DFT results

* Pd₃Ag₄ in Immm, #71: r2SCAN, with independent particles 365 nm k value of the film 2.45, film refractive index at 365 nm 1.77
* CrRh3 in Pm-3m: r2SCAN, with independent particles 365 nm k value of the film 3.84, film refractive index at 365 nm 2.18
* ScZr3N4 in Pm-3m: r2SCAN, with independent particles 365 nm k value of the film 0.49, film refractive index at 365 nm 1.71
* G-phase Hf₆Co₁₆Si₇: r2SCAN, with independent particles 365 nm k value of the film 2.88, film refractive index at 365 nm 2.37
* Ho₂RuIr₃ in P6₃/mmc, #194: r2SCAN, with independent particles 365 nm k value of the film 3.16, film refractive index at 365 nm 2.48
* Mn₂Ir in Cmmm, #65: r2SCAN, with independent particles 365 nm k value of the film 3.55, film refractive index at 365 nm 2.57
* LiMnVO₄ in Cmcm, #63: r2SCAN+U with the gap of HSE06, with independent particles 365 nm k value of the film 0.02, film refractive index at 365 nm 2.56
* NiTa2O6 in P42/mnm: r2SCAN with the gap of HSE06, with independent particles 365 nm k value of the film 0.00, film refractive index at 365 nm 2.34
* Co₃Al₂B₂ in Cmmm, #65: r2SCAN, with independent particles 365 nm k value of the film 1.68, film refractive index at 365 nm 2.67
* V4O7F5 in P1: r2SCAN+U with the gap of HSE06, with independent particles 365 nm k value of the film 0.41, film refractive index at 365 nm 2.20
* ScPdZn in Cmcm, #63: r2SCAN, with independent particles 365 nm k value of the film 1.99, film refractive index at 365 nm 2.31
* Sc₂Al in P6₃/mmc, #194: r2SCAN, with independent particles 365 nm k value of the film 2.37, film refractive index at 365 nm 2.12